DFT results

compound & space group & theory & remark & bulk over shear modulus & longitudinal sound speed [km/s] & transverse sound speed [km/s] & mean sound speed [km/s] & Debye temperature [K] & minimum lattice thermal conductivity [W/(m K)] \\
\hline
Tb3SbO7 & Cmcm & r2SCAN & - & 1.80 & 6.13 & 3.46 & 3.85 & 483 & 1.3 \\
E-type gadolinium pyrosilicate & #62 & r2SCAN & - & 1.90 & 6.00 & 3.33 & 3.71 & 467 & 1.3 \\
TiMn4Ga & C2/m & r2SCAN & metallic, and in good metals electrons carry most of the heat & 1.44 & 5.13 & 3.08 & 3.41 & 415 & 1.1 \\
cesium magnesium hexacyanoferrate(II) (Cs2MgFe(CN)6) & #225 & r2SCAN & - & 3.09 & 5.13 & 2.44 & 2.75 & 315 & 0.83 \\
Au5In2Sb2 & #164 & r2SCAN & metallic, and in good metals electrons carry most of the heat & 6.34 & 2.97 & 1.07 & 1.22 & 128 & 0.36 \\
AuO2Rb & #63 & r2SCAN & - & 2.28 & 2.92 & 1.54 & 1.72 & 183 & 0.43 \\
Fe2Ga9Sr & #191 & r2SCAN & metallic, and in good metals electrons carry most of the heat & 1.50 & 4.79 & 2.84 & 3.15 & 363 & 0.87 \\
NaO6Rb7Zn2 & #2 & r2SCAN & - & 2.64 & 3.33 & 1.67 & 1.87 & 202 & 0.49 \\